When the reaction CH3CH2OH* + Cl* → CH3CH2O* + HCl* on Rh(111) precovered with 6.0 Cl per nm² (1.01 nm² cell) is calculated with rev-vdW-DF2, the r(O···H) of the scissile bond in the transition structure is 1.54 angstrom, the hydrogen-chlorine distance in the activated complex (bond being formed) is 1.37 angstrom, the absolute value of the transition-state imaginary frequency, frozen slab is 73 cm^-1, the net adsorbate charge at the transition state from Bader analysis is -0.44 e and the E_ZPE(TS) − E_ZPE(IS) is -0.12 eV.
When a Ga atom (bonded to 4 O at 1.83 to 1.86 Å) in amorphous InGaZnO_x (In/Ga/Zn molar ratio 4/1/1) (defect-free, quenched sample 1) is calculated with r2SCAN with semicore states (remark: such values missed their lab check; a learned potential made the glass; the sign means little, as η is near 1), the NQCC C_Q for Ga-71 is -9.2 MHz.
When Ta- and N-doped o-ZrO2 (Pca2₁), Ta on 6.25% of cation sites and N on 3.12% of anion sites (stress-free, one quasi-random Zr30Ta2O62N2 cell, single domain, axis 1 the long one and 3 along the polarization as counted from fluorite) is calculated with HSE06 hybrid DFT (remark: not checked against measurements), the stiffness tensor element c11 is 345 GPa, the stiffness tensor element c22 is 406 GPa, the stiffness tensor element c33 is 405 GPa, the stiffness tensor element c23 is 132 GPa, the stiffness tensor element c13 is 97 GPa and the stiffness tensor element c12 is 129 GPa.
We ran r2SCAN-D4//ωB97X-D3(BJ) on the gas-phase reaction HfI4 + Si(NH2)(OSiH3)3 → Hf(NH2)I3 + SiI(OSiH3)3 (second reactant: a molecular model of an amino group on oxide; surface modeled: silicon oxynitride) (remark: not checked against measurements; the pair has a much lower bound form, so the molecule may stay on the site instead) and found that its enthalpy of reaction at 298 K is 50.3 kJ mol⁻¹.
When dissociative electron attachment to gas-phase GaClI yielding GaCl⁻ + I is calculated with B2GP-PLYP-D3(BJ)//ωB97X-D3(BJ) (remark: not checked against measurements), the thermodynamic threshold (T = 0 K) is 0.78 eV.
When H_i-Cl_C in 4H-silicon carbide (space group P63mc, no. 186) (in its lowest form at each charge) is calculated with DD-r2SCAN (remark: not checked against measurements), the V_rel (q = +2, EF = VBM) is 13.1 Å3, the relaxation volume at charge +2, Fermi level at the bottom of the conduction band is 14.0 Å3, the strain derivative of the defect formation energy, dE_f/dε, for biaxial tension in the (001) plane, q = +2, EF at the VBM is -421 meV/%, the lowest slope of formation energy vs. tensile strain among defect orientations, uniaxial stress along [100], charge +2, Fermi level at the valence band maximum is -172 meV/% and the max. dE_f/dε over orientations (uniaxial stress ∥ [100], tensile ε > 0, q = +2, EF = E_VBM) is -160 meV/%.
When the initial uptake of HfCl4 after the inhibitor 1,2,4-triazole (100 Pa; a full layer wherever it stays) on clean W(110) vs. a-Si3N4, σ(NH2) = 4.3 nm⁻², σ(NH) = 4.3 nm⁻² (precursor at 10 Pa) is calculated with transition-state theory on r2SCAN+rVV10 (no better than guessing on published processes) (remark: this method missed its lab check on sticking probabilities; first steps on ideal surfaces, not a film's selectivity; one patch of a glass that a learned potential made; the slab has a lower form; this approach missed its lab check on selectivity; uptake on Si3N4 may be too high; uptake on W(110) may be too high), the log10(R_W(110)/R_Si3N4) for uptake at 150 °C is 0.0 and the log10(R_W(110)/R_Si3N4) for uptake at 250 °C is 0.0.
When an O atom (bonded to 1 Ga and 2 Zn; 3.93 Å from the defect) at an O vacancy holding two H (charge +2; as one H on metal and a hydroxyl; the missing O was bonded to 2 Ga and 2 Zn; nearest metals Ga at 1.8 Å, Zn at 2.2 Å, Ga at 2.3 Å, Zn at 2.5 Å and Ga at 3.2 Å) in amorphous ternary oxide containing gallium and zinc in a mole ratio of 5 to 1 is calculated with HSE06 on r2SCAN geometries (remark: such values missed their lab check; a learned potential made the glass), the ¹⁷O QCC (C_Q) is 5.87 MHz.
When the etch step (*Si)3SiBr + Br2(g) → (*Si)2SiBr2 + *SiBr (Br2 breaking the Si-Si back bond) on mono-Br-terminated Si(111), one Br per top-layer Si (1.15 nm² cell) is calculated with rev-vdW-DF2//r2SCAN+rVV10 (remark: not checked against measurements), the adsorption energy E_ads prior to reaction, with negative values for exothermic adsorption is -0.21 eV.
When V_O+NH near the interface of amorphous HfO2 on amorphous In2O3 (0.6 Å into the amorphous In2O3 from interface 1) is calculated with TASK (remark: one site in one model; a metastable level in HSE06; the glass itself may hold the carrier; the same calculation in HSE06 missed its lab check), the thermodynamic transition level ε(+1/0) relative to the valence band maximum of amorphous In2O3 is 0.04 eV.
We ran optB88-vdW//rev-vdW-DF2 on breakdown of CH2C already adsorbed on nickel (111) into CH2* and adsorbed C (remark: not checked against measurements) and found that its ΔrE for separately adsorbed species is 0.86 eV.
When F on O's site next to a vacancy of Ga in beta-Ga2O3 (space group C2/m) (charge 0, spin 1, on the Ga site with 4 O at a mean 1.84 Å and the O site with 3 Ga at a mean 1.91 Å, about C1 symmetry, nucleus: Ga with 4 O at 1.83 to 1.86 Å, 6.23 Å from the atom with the most spin) is calculated with DD-PBE0 on HSE06 geometries (remark: the isotropic part lacks core polarization), the gallium-69 contact hyperfine constant is -26.5 MHz and the b(⁶⁹Ga) (axial hf term, A∥ = a + 2b) is 0.59 MHz.
When MoOCl4 adsorbed on a full inhibitor layer of acetylacetone (enol) (bound by Hacac → C5H7O2* + ½ H2; 3.4 per nm²), less one molecule per cell, on bare TiN(100) (1.78 nm² cell) is calculated with optB88-vdW//r2SCAN+rVV10 (remark: not checked against measurements; its electronic state is in doubt), the E_ads of the molecule (negative = bound) is -2.85 eV.
We ran HSE06 ΔSCF on r2SCAN geometries on V_Se-Cl_Se in 2H-tungsten diselenide (2H polytype, at the measured lattice, charge -1, atom: W with 1 Cl at 2.45 Å, 4 Se at 2.49 to 2.60 Å and 1 W at 2.78 Å, 2.4 Å from the defect) (remark: such values missed their lab check, which had only other elements) and found that its W 4f core-level shift relative to the perfect crystal is -0.62 eV.
We ran B2GP-PLYP-D3(BJ)//ωB97X-D3(BJ) on the gas-phase dissociative electron attachment e⁻ + TaCl4(dmp) → TaCl4 + dmp⁻ (dmp: 3-dimethylaminopropyl) (remark: not checked against measurements) and found that its thermodynamic threshold (T = 0 K) is 3.51 eV.
We ran one-shot HSE06 on r2SCAN+rVV10 orbitals and geometries on a freestanding (-111)-oriented monoclinic HfO2 (P21/c) thin film with a thickness of 6 cation layers (bare, doped with 1 Ti for Hf per 44 Å² cell, dopants in the second cation layer) (remark: not checked against measurements; the k-mesh can miss a band edge) and found that its dopant-side surface ionization potential is 7.57 eV, its ionization potential on the side away from the dopants is 7.53 eV, its electron affinity of the surface near the dopants is 2.89 eV, its electron affinity (EA) at the face farther from the dopants is 2.85 eV and its calculated E_gap (counting any surface states) is 4.7 eV.
We ran r2SCAN-D4//ωB97X-D3(BJ) on the gas-phase abstraction Ru(EtCp)2 + H → Ru(cyclo[C(CHCH3)CHCHCHCH])(EtCp) + H2 (remark: the same calculation in ωB97M-V missed its lab check on transition metals' reaction enthalpies) and found that its enthalpy of reaction at 298 K is -77.3 kJ mol⁻¹.
When LaAlO3 perovskite ((001) film at -3% biaxial strain, space group I4/mcm, pseudocubic axes a ≤ b, single domain at 0 K and fixed strain) is calculated with DFT (PBEsol) (remark: not checked against measurements), the average total (electronic + ionic) dielectric constant is 23.7, the zero-frequency dielectric constant for E ⊥ film plane is 30.2, the a-axis static dielectric constant is 20.5, the static permittivity εb is 20.5 and the static dielectric constant along c is 30.2.
When the reaction OF2⁺(g) → OF⁺(g) + F(g) is calculated with ωB97M-V//ωB97X-D3(BJ) (remark: not checked against measurements), the dissociation energy (T = 0 K) is 1.38 eV.
We ran scalar-relativistic ωB97M-V on an isolated system of one neutral titanium atom and one neutral rhenium atom (lowest electronic state found, relative to the separate atoms) (remark: not checked against measurements; lacks spin-orbit coupling, which matters here) and found that its interaction energy at a separation of 1.6 Å is 1.998 eV, its interaction energy at a separation of 1.8 Å is -0.728 eV and its interaction energy at a separation of 2 Å is -1.238 eV.
When the TS for the gas-phase reaction of WCl5 with cyclo[OSiH2OSiH2OSiH2] to give W(OSiH2OSiH2OSiH2Cl)Cl4 (doublet path; second reactant: a molecular model of a siloxane ring of three Si; surface modeled: silica) is calculated with ωB97X-D3(BJ), the length of the W-Cl bond being cleaved is 2.50 angstrom, the Mayer bond order of the scissile tungsten–chlorine bond is 0.51, the length of the Si-O bond being cleaved is 2.04 angstrom, the Mayer bond order of the scissile silicon–oxygen bond is 0.44, the forming W–O bond length is 1.96 angstrom and the Mayer bond order of the incipient W···O bond is 0.70.
When InP (F-43m) with Si on 6.25% of the P sites (1.2×10²¹ cm⁻³) (periodic array of neutral dopants, at the undoped r2SCAN+rVV10 lattice, no spin-orbit coupling) is calculated with TASK on r2SCAN geometries (remark: the same calculation in HSE06 missed its lab check), the calculated doping-induced change in the separation of the host-like conduction and valence band edges is -0.082 eV.
We ran ωB97M-V//ωB97X-D3(BJ) on gaseous BCl2(OEt) (name: dichloro(ethoxy)borane) and found that its Cl 3p character of the orbital vacated on vertical ionization is 56 %, its O 2p character of the orbital vacated on vertical ionization is 28 %, its C 2p character of the orbital vacated on vertical ionization is 11 % and its root-mean-square orbital radius r_rms of the electron removed by vertical ionization is 2.1 angstrom.
When oxygen vacancy in amorphous In–Ga–Zn–O (In:Ga:Zn = 1:4:1) (mean over samples, Fermi level at the conduction band minimum, against ½O2) is calculated with r2SCAN meta-GGA (remark: a learned potential made the glass; not checked against measurements), the formation energy of the most stable site plus percolation barrier for migration, charge +2 is 4.03 eV.